Calculated properties

When NbTa2 in P-3m1 is calculated with PBEsol, the lattice parameter along the a axis is 4.637 angstrom, the unit cell dimension c is 2.838 angstrom, the theoretical density is 14.29 g cm⁻³ and the mean nearest-neighbor separation is 2.822 angstrom.

When GeSi3 in Fmm2 (+1% equibiaxial strain in (100)) is calculated with PBE, the lattice parameter along the a axis is 3.897 angstrom, the b-axis lattice constant is 9.628 angstrom, the unit cell dimension c is 9.744 angstrom, the theoretical density is 2.850 g cm⁻³, the mean nearest-neighbor separation is 2.393 angstrom and the min. Ge–1NN distance is 2.418 angstrom.

We ran AM05 on KCo2In9 in P6/mmm (+3% biaxial strain in the (10-10) plane) and found that its average DOS within approximately ±0.4 eV of the Fermi level is 0.410 states/eV per atom.

We ran AM05 on PdNi in R-3m (+1.5% biaxial strain in the (0001) plane) and found that its net magnetization is 0.51 μB per atom.